Computed values

When a near-interface Si dangling-bond defect backed by one N and two C at nitrided SiO2 on 4H-SiC(11-20) (0.6 Å into the 4H-SiC from interface 1, total charge 0, reaction: Si• + HCl → Si-Cl + H) is calculated with LC-ωPBE + transition-state theory with a kT/h prefactor (remark: one path at one site in one model; the products have a lower arrangement; not checked against measurements), the log10 of the backward rate constant in s⁻¹, including ZPE correction, at 125 °C is 6.5 and the log10 of the backward rate constant in s⁻¹, including ZPE correction, at 400 °C is 9.3. When CH3C(CH)CH adsorbed on W(110) is calculated with rev-vdW-DF2 (remark: this method missed its lab check), the formation energy (reference species: CH4(g), H2(g)) is 1.86 eV. We ran DD-PBE0 on interstitial H in amorphous InGaZnO4 (cooled at 270 K/ps) (168-atom sample no. 4) (remark: a learned potential made the glass; the activation energy is too high, to judge by measurements; the highest saddle's energy is only estimated) and found that its long-range E_m from the lowest-energy site in the +1 charge state is 1.46 eV. When one impact of a neutral 5 eV H atom on amorphous SiO2 with 1.4 free OH per nm² (incident along the normal, on a line that passes 0.34 Å from O 0.6 Å below the top and 1.46 Å from Si 1.2 Å below the top, slab at 0 K) is calculated with r²SCAN molecular dynamics (remark: not checked against measurements; one trajectory, not a mean; a learned potential made the glass), the number of broken bonds remaining in the slab is 0.00.